When one impact of a neutral 25 eV Ar atom on bare amorphous Al2O3 (incident along the normal, aimed at a point 0.1 Å from the highest atom, which is O, on a line that passes 0.10 Å from O at the top and 1.49 Å from Al 0.5 Å below the top, slab at 0 K) is calculated with r²SCAN molecular dynamics (remark: not checked against measurements; the total energy wasn't well conserved; one trajectory, not a mean; a learned potential made the glass), the E$_{kin}$(reflected Ar) is 0.64 eV and the E$_f$/E$_i$ of the scattered Ar is 2.6 %.
When an O vacancy with added 2 H near the interface of amorphous HfO2 on amorphous Al2O3 (0.1 Å into the amorphous Al2O3 from interface 1) is calculated with HSE06 hybrid DFT (remark: one site in one model; a metastable level; includes a wider rearrangement of the stack; this method missed its lab check), the Fermi level above the amorphous HfO$_2$ VBM at which charge states +2 and +1 have equal formation energy is 5.24 eV and the Fermi level above the amorphous HfO$_2$ VBM at which charge states +1 and 0 have equal formation energy is 2.25 eV.
We ran GGA-PBEsol on tin atoms randomly occupying silicon lattice sites in titanium disilicide (space group Fddd, #70) (c = 6.2/100 per lattice site, or 9% relative to Si sites only) and found that its D$_{calc}$ is 4.63 g/cm3 and its relative volume difference from the pristine crystal with the same number of sites (uncertain by 0.5 percentage points or more) is 4.7 %.
We ran transition-state theory on rev-vdW-DF2//r²SCAN+rVV10 on the ligand transfer Cl* + SiI(CH3)3 → I* + SiCl(CH3)3, which hands I to a top Hf atom (originally bonded to 4 O and 3 Cl) on chlorinated monoclinic HfO2(-111), with 9.2 Cl per nm² (1.31 nm² cell) (remark: r2SCAN+rVV10 missed its lab check on barriers; a lower path may exist; includes the strain of a crowded layer) and found that its lg(r/s⁻¹) per free surface site at 150 °C, starting from the gas at a pressure of 1 Torr is -20.1, its lg(r/s⁻¹) per free surface site at 250 °C, starting from the gas at a pressure of 1 Torr is -16.2, its lg(r/s⁻¹) per free surface site at 350 °C, starting from the gas at a pressure of 1 Torr is -13.5, its log10 of the rate coefficient in s⁻¹ for crossing the activation barrier from the adsorbed state, 150 °C is -11.8, its log10 of the rate coefficient in s⁻¹ for crossing the activation barrier from the adsorbed state, 250 °C is -7.2 and its log10 of the rate coefficient in s⁻¹ for crossing the activation barrier from the adsorbed state, 350 °C is -4.1.
We ran HSE06 hybrid DFT on an O vacancy with added N near the interface of amorphous Al2O3 on amorphous InGaZnO4 (0.6 Å into the amorphous Al2O3 from interface 1) (remark: one site in one model; the defect moves or rebonds away from this site; its depth differs with its charge) and found that its shortest interatomic distance from the N atom to a bonded neighbour, O, charge state +3 is 1.410 Å and its IAO charge on the nitrogen atom (q = +3) is -0.27 e.
When a C atom (in C8H17FeN2; bonded to H, N and 2 C; one of 2 alike) of the adsorbed product of the step O-H* + Fe(iPr-amd)2 → O-Fe(iPr-amd)* + HiPr-amd (iPr-amd = N,N'-diisopropylacetamidinato) on (101) surface of α-cristobalite SiO$_2$ with a single-silanol density of 4.9 nm⁻² (θ = 0.61 nm⁻²) is calculated with r²SCAN ΔSCF on r²SCAN+rVV10 geometries (remark: not checked against measurements; the product may have lower forms; less sure, as electrons probably drifted into a level that the hole pulls down), the ΔE$_B$(C 1s) relative to C bound to 4 H in CH$_4$(g) is 0.05 eV and the C 1s final-state shift (screening part only) vs. C bonded to 4 H in CH$_4$(g) is -1.87 eV.
We ran BEEF-vdW on rev-vdW-DF2 geometries on an ordered monolayer of the alkyne C6H10 (R-C≡CH → RCC* + ½ H2, R = butyl) on pristine RuAl(110) (grafting density 3.19 molecules/nm², 2 per simulation cell) (remark: not checked against measurements; r2SCAN+rVV10's magnetism here may be an artefact) and found that its reaction energy per molecule relative to the uncoated surface and gas-phase molecules (negative = favorable) is -1.80 eV and its work function Φ of the uncoated substrate is 4.91 eV.
We ran PBE0-D3(BJ)//ωB97X-D3(BJ) on the gas-phase reaction RuOF$_4$ + (CH$_3$)$_3$CNH$_2$ → RuO((CH$_3$)$_3$CNH)F$_3$ + HF (remark: the same calculation in ωB97M-V missed its lab check on transition metals' reaction enthalpies) and found that its enthalpy of reaction at 298 K is -109.7 kJ/mol.
When the aqueous conversion of [Cd(C6H5O2)(H2O)4]⁺ (distorted octahedral, singlet, ligand bound by 1 phenolic O and 1 phenolic OH, protonated at coordinated phenolic O) to [Cd(C6H5O2)(H2O)5]⁺ (octahedral, singlet, ligand bound by 1 phenolic O, protonated at phenolic O) (balanced by liquid water; ligand, in any protonation state: catecholate) is calculated with PBE0-D3(BJ)/SMD//B3LYP-D4 with no outer waters (remark: not checked against measurements), the standard ΔG at 25 °C is 4.7 kJ/mol.
When an O atom (bonded to 3 Ga at 1.85 to 1.95 Å) (the highest in coupling of 3 such) in a-Ga$_2$O$_3$ (pristine structure from quench run 6) is calculated with r2SCAN meta-GGA (remark: such values missed their lab check; a learned potential made the glass), the C_Q(¹⁷O) is 6.40 MHz and the η (EFG) is 0.57.
When the reaction Si-CH3 + H2S → Si-SH + CH4 of one molecule with one Si-CH3 bond in organosilicate glass (SiCOH) with one methyl group to each Si (modelled as Si22C22O33H66) (mean over 3 typical bonds) is calculated with PBE0-D3(BJ) on r²SCAN+rVV10 geometries (remark: the same calculation in r2SCAN+rVV10 missed its lab check on reaction energies; the glass is a bond-switching model), the overall reaction energy from the separated molecule and glass to the reacted glass and gaseous by-product (negative if exothermic) is -0.69 eV.
We ran HSE06 ΔSCF on r²SCAN+rVV10 geometries on a C atom (in C3H10NOSn; bonded to 3 H and N; one of 2 alike) of the adsorbed product of the step O-SnMe(NMe2)2* + H2O → O-SnMe(NMe2)(OH)* + HNMe2 (earlier: SnMe(NMe2)3 binds at O-H and loses NMe2 as HNMe2) on (0001)-oriented wurtzite-phase ZnO, surface-hydroxylated to 5.6 bridging OH groups/nm² (θ = 0.92 nm⁻²) (remark: not checked against measurements; the slab has an unscreened polarization field; the product may have lower forms) and found that its core-level C 1s binding-energy shift (relative to C bonded to 3 H and N in gaseous SnMe(NMe2)3) is -1.91 eV.